At the HSE06 + SOC level, holes in β-strontium cyanamide shows a S (900 K, doping 1e+18 cm⁻³) of 768 uV/K, a S (900 K, doping 1e+19 cm⁻³) of 570 uV/K, a S (900 K, doping 1e+20 cm⁻³) of 373 uV/K and a S (900 K, doping 1e+21 cm⁻³) of 193 uV/K.
According to r²SCAN+rVV10, grumiplucite (Bi2HgS4) (C2/m) has a mean vibrational wavenumber of the Bi sublattice of 75 cm⁻¹, a mean vibrational wavenumber of the Hg sublattice of 70 cm⁻¹ and a mean vibrational wavenumber of the S sublattice of 218 cm⁻¹.